DFT results

- capacitor at V = 0 (film: wurtzite Al₀.₆₇Sc₀.₃₃N (0001), both electrodes: TaC (111) with C termination), 8-cation-layer film, minority cations ordered in zigzag chains, rocksalt TaC electrodes strained to the film lattice, monodomain with sharp interfaces, at the contact where P points toward the electrode: r2SCAN+rVV10 (remark: not checked against measurements) area-normalised count of contacts from film scandium to electrode tantalum 10.9 per nm², shortest Sc(film)–Ta(electrode) distance 3.63 Å, mean contact distance between the film's scandium and the electrode's tantalum atoms 3.64 Å
- parallel-plate capacitor of wurtzite-type Al₀.₆₇Sc₀.₃₃N(0001) with both Ta(111) plates grounded, 8 cation planes thick, ordered alloy with zigzag chains of the rarer cation, bcc Ta strained to fit the film, single domain, at the interface that the polarization points toward: r2SCAN+rVV10 (remark: not checked against measurements; the electrode is strained by up to 5.3%; an electrode reconstructed; an interface reacted) area-normalised count of contacts from film scandium to electrode tantalum 18.1 per nm², shortest Sc(film)–Ta(electrode) distance 2.68 Å, mean contact distance between the film's scandium and the electrode's tantalum atoms 3.49 Å